LaEuO2I2 in P4mm, tetragonal by the free ion's multiplets => effective magnetic moment of the free f ion at room temperature 3.1 Bohr magnetons
SmSbTe in P4/nmm, tetragonal by the free ion's multiplets => effective magnetic moment of the free f ion at room temperature 1.6 Bohr magnetons
EuTiTaO6 in Cm by the free ion's multiplets => effective magnetic moment of the free f ion at room temperature 3.1 Bohr magnetons
TmN in Fm-3m by the free ion's multiplets => effective magnetic moment of the free f ion at room temperature 7.6 Bohr magnetons
RbSmTe2 in R-3m, rhombohedral by the free ion's multiplets => effective magnetic moment of the free f ion at room temperature 1.6 Bohr magnetons
EuCu2Ge2 in I4/mmm by the free ion's multiplets => effective magnetic moment of the free f ion at room temperature 7.9 Bohr magnetons
EuCuScTe3 in Cmcm, orthorhombic by the free ion's multiplets => effective magnetic moment of the free f ion at room temperature 7.9 Bohr magnetons
Eu2CH2 in P-3m1, trigonal by the free ion's multiplets => effective magnetic moment of the free f ion at room temperature 3.1 Bohr magnetons